First-principles data

ωB97M-V/SMD//B3LYP-D4 with 12 explicit outer waters gives the aqueous equilibrium [Pd(H2O)4]²⁺ + C10H12N2O8⁴⁻ ⇌ [Pd(C10H12N2O8)]²⁻ + 4 H2O (ligand, in any protonation state: ethylenediaminetetraacetate) (remark: this method missed its lab check; the method's mean absolute error on like measurements is 2.5 log units; a structure keeps a stray imaginary mode) a log K for binding at 25 °C of 34.6 and a standard reaction Gibbs energy at 25 °C of -197.5 kJ/mol.
PBE0-D3(BJ)/SMD//B3LYP-D4 with 12 explicit outer waters gives the aqueous equilibrium [Ca(H2O)8]²⁺ + C10H12N2O8⁴⁻ ⇌ [Ca(C10H12N2O8)(H2O)2]²⁻ + 6 H2O (ligand, in any protonation state: ethylenediaminetetraacetate) (remark: the same calculation in ωB97M-V/SMD missed its lab check; the method's mean absolute error on like measurements is 3.3 log units) a log K for binding at 25 °C of 28.1.
PBE0-D3(BJ)/SMD//B3LYP-D4 with no outer waters gives the aqueous-phase ligand exchange equilibrium [Fe(H2O)6]³⁺ + C6H15NO3 ⇄ [Fe(C6H15NO3)(H2O)5]³⁺ + H2O (ligand, in any protonation state: triethanolamine) (remark: the same calculation in ωB97M-V/SMD missed its lab check; the method's mean absolute error on like measurements is 10.0 log units) a log K for binding at 25 °C of 21.3.
DLPNO-CCSD(T)/CBS//B3LYP-D4 plus ωB97M-V/SMD solvation with no outer waters predicts that the aqueous equilibrium [Sn(C2H9N2)(OH)(H2O)3]²⁺ + C2H8N2 ⇌ [Sn(C2H8N2)(C2H9N2)(OH)]²⁺ + 3 H2O (ligand, in any protonation state: ethylenediamine) (remark: the same calculation in ωB97M-V/SMD missed its lab check; the method's mean absolute error on like measurements is 9.5 log units) has a log K for binding at 25 °C of 12.6.
PBE0-D3(BJ)/SMD//B3LYP-D4 with no outer waters gives the formation of [Sn(SO4)2]²⁻ from [Sn(SO4)(H2O)3] and SO4²⁻ with release of 3 H2O in aqueous solution (ligand, in any protonation state: sulfate) (remark: the same calculation in ωB97M-V/SMD missed its lab check; the method's mean absolute error on like measurements is 10.0 log units) a log K for binding at 25 °C of 9.1.
ωB97M-V/C-PCM//B3LYP-D4 with no outer waters gives the aqueous-phase ligand exchange equilibrium [Fe(C3H4N2)2(H2O)4]³⁺ + C3H4N2 ⇄ [Fe(C3H4N2)3(H2O)3]³⁺ + H2O (ligand, in any protonation state: imidazole) (remark: the same calculation in ωB97M-V/SMD missed its lab check) a log K for binding at 25 °C of 7.6.
DLPNO-CCSD(T)/CBS//B3LYP-D4 plus ωB97M-V/SMD solvation with no outer waters gives the aqueous-phase ligand exchange equilibrium [Rh(H2O)6]³⁺ + NH2OH ⇄ [Rh(NH2OH)(H2O)5]³⁺ + H2O (ligand, in any protonation state: hydroxylamine) (remark: the same calculation in ωB97M-V/SMD missed its lab check; the method's mean absolute error on like measurements is 9.5 log units) a log K for binding at 25 °C of 13.1.
PBE0-D3(BJ)/SMD//B3LYP-D4 with 12 explicit outer waters predicts that the aqueous equilibrium [Ti(H2O)6]³⁺ + C2O4²⁻ ⇌ [Ti(C2O4)(H2O)4]⁺ + 2 H2O (ligand, in any protonation state: oxalate) (remark: the same calculation in ωB97M-V/SMD missed its lab check; the method's mean absolute error on like measurements is 3.3 log units) has a log K for binding at 25 °C of 10.4.
ωB97M-V/SMD//B3LYP-D4 with no outer waters predicts that the reaction [Sr(H2O)9]²⁺ + Br⁻ ⇌ [SrBr(H2O)6]⁺ + 3 H2O in aqueous solution (remark: this method missed its lab check; the method's mean absolute error on like measurements is 9.3 log units) has a log K for binding at 25 °C of 2.5 and a standard reaction Gibbs energy at 25 °C of -14.2 kJ/mol.
r2SCAN-D4/SMD//B3LYP-D4 with 12 explicit outer waters predicts that the reaction of [Hg(C3H4N2)(H2O)5]²⁺ with C3H4N2 in water to give [Hg(C3H4N2)2(H2O)3]²⁺ and 2 H2O (ligand, in any protonation state: imidazole) (remark: the same calculation in ωB97M-V/SMD missed its lab check; the method's mean absolute error on like measurements is 2.9 log units) has a log K for binding at 25 °C of 9.0.
PBE0-D3(BJ)/SMD//B3LYP-D4 with no outer waters gives [Mn(H2O)6]³⁺(aq) + H2PO4⁻(aq) ⇌ [Mn(H2PO4)(H2O)5]²⁺(aq) + H2O (ligand, in any protonation state: phosphate) (remark: the same calculation in ωB97M-V/SMD missed its lab check; the method's mean absolute error on like measurements is 10.0 log units) a log K for binding at 25 °C of 16.3.
r2SCAN-D4/SMD//B3LYP-D4 with no outer waters gives the formation of [Cd(C2H3O2)2(H2O)3] and 3 H2O from [Cd(C2H3O2)(H2O)6]⁺ and C2H3O2⁻ in aqueous solution (ligand, in any protonation state: acetate) (remark: the same calculation in ωB97M-V/SMD missed its lab check; the method's mean absolute error on like measurements is 10.1 log units) a log K for binding at 25 °C of 9.2.
PBE0-D3(BJ)/SMD//B3LYP-D4 with 12 explicit outer waters gives the reaction [Co(H2O)6]²⁺ + C8H4O4²⁻ ⇌ [Co(C8H4O4)(H2O)5] + H2O in aqueous solution (ligand, in any protonation state: phthalate) (remark: the same calculation in ωB97M-V/SMD missed its lab check; the method's mean absolute error on like measurements is 3.3 log units) a log K for binding at 25 °C of 4.1.
ωB97M-V/C-PCM//B3LYP-D4 with no outer waters gives the reaction of [Y(H2PO4)(H2O)7]²⁺ with H2PO4⁻ in water to give [Y(H2PO4)2(H2O)6]⁺ and H2O (ligand, in any protonation state: phosphate) (remark: the same calculation in ωB97M-V/SMD missed its lab check) a log K for binding at 25 °C of 13.0.
PBE0-D3(BJ)/SMD//B3LYP-D4 with no outer waters predicts that the reaction of [Sc(H3SiO4)(H2O)5]²⁺ with H3SiO4⁻ in water to give [Sc(H3SiO4)2(H2O)4]⁺ and H2O (ligand, in any protonation state: silicate) (remark: the same calculation in ωB97M-V/SMD missed its lab check; the method's mean absolute error on like measurements is 10.0 log units) has a log K for binding at 25 °C of 15.9.
ωB97M-V/SMD//B3LYP-D4 with 12 explicit outer waters predicts that the formation of the neutral aqueous complex [CoI2(H2O)4] from [CoI(H2O)5]⁺ and I⁻ with release of H2O (remark: this method missed its lab check; the method's mean absolute error on like measurements is 2.5 log units) has a log K for binding at 25 °C of -3.0 and a standard reaction Gibbs energy at 25 °C of 17.2 kJ/mol.
ωB97M-V/SMD//B3LYP-D4 with 12 explicit outer waters gives the binding of CH2N5⁻ to [Pb(CH2N5)(H2O)4]⁺ in water to form [Pb(CH2N5)2(H2O)3] and H2O (ligand, in any protonation state: 5-aminotetrazolate) (remark: this method missed its lab check; the method's mean absolute error on like measurements is 2.5 log units) a log K for binding at 25 °C of 1.5 and a standard reaction Gibbs energy at 25 °C of -8.5 kJ/mol.
r2SCAN-D4/SMD//B3LYP-D4 with no outer waters predicts that the aqueous equilibrium [Ru(C2O4)2(H2O)2]⁻ + C2O4²⁻ ⇌ [Ru(C2O4)3]³⁻ + 2 H2O (ligand, in any protonation state: oxalate) (remark: the same calculation in ωB97M-V/SMD missed its lab check; the method's mean absolute error on like measurements is 10.1 log units) has a log K for binding at 25 °C of 14.9.
ωB97M-V/SMD//B3LYP-D4 with no outer waters gives [In(H2O)6]³⁺(aq) + CN⁻(aq) ⇌ [In(CN)(H2O)5]²⁺(aq) + H2O (ligand, in any protonation state: cyanide) (remark: this method missed its lab check; the method's mean absolute error on like measurements is 9.3 log units) a log K for binding at 25 °C of 15.3 and a standard reaction Gibbs energy at 25 °C of -87.4 kJ/mol.